First-principles data

Q: What does WC give for GaAlAsSb (Pmm2) (remark: doubtful: the gap is so narrow that the bands may be crossed or inverted)?
A: The calculated lowest direct band-gap energy E_dir is 0.234 eV.